Computed values

Ga3Al3N5P (space group P3m1, trigonal)
functional: DFT-PBE
cell parameter a: 3.266 Å
lattice parameter c: 16.19 Å
volumetric mass density: 4.342 g/cm3
mean nearest-neighbor separation: 1.975 Å
smallest first-neighbour distance of phosphorus: 2.226 Å
maximum first-shell bond length around phosphorus: 2.389 Å